First-principles data

Q: What does LAK on r²SCAN geometries give for an O atom (bonded to 1 In, 2 Ga and 1 Zn at 1.91 to 2.23 Å) in a-InGaZnO4 cooled at a rate of 3 × 10¹² K/s (undefected host, quenched structure no. 1) (remark: such values missed their lab check; a learned potential made the glass)?
A: The quadrupole coupling C_Q of ¹⁷O is -2.82 MHz.

Task: estimate the LAK on r²SCAN geometries result for an In atom (bonded to 4 O and 1 H; to 5 O without the defect; 2.05 Å from the defect) at an O vacancy holding one H (charge -1; as H on metal; the missing O was bonded to 2 In, 1 Ga and 1 Zn; nearest metals In at 2.1 Å, Zn at 2.1 Å, Ga at 2.1 Å, In at 2.2 Å and Zn at 3.3 Å) in In-Ga-Zn oxide (amorphous, 2:1:3 metal atomic ratio) (remark: such values missed their lab check, which had only other elements; a learned potential made the glass; metals trap two of the electrons, and in HSE06 such forms are almost never as stable as charge +1; includes a lasting rearrangement of the glass).
Answer: quadrupole coupling C_Q of ¹¹⁵In -330 MHz

Q: What does ωB97X-D3(BJ) give for gaseous B(NH2)3⁺ (doublet, cation of: triaminoborane)?
A: The Hirshfeld charge on the B atom is 0.28 e, the least positive Hirshfeld charge on one amido ligand is 0.07 e, the most positive Hirshfeld charge on one amido ligand is 0.33 e, the Hirshfeld spin population on the B atom is 0.01, the lowest Hirshfeld spin population on one amido ligand is -0.02 and the highest Hirshfeld spin population on one amido ligand is 0.51.

Task: estimate the rev-vdW-DF2 result for CH3NH2* → CH3* + NH2* on Ir(111) (remark: not checked against measurements).
Answer: reaction energy (each species adsorbed separately) 0.23 eV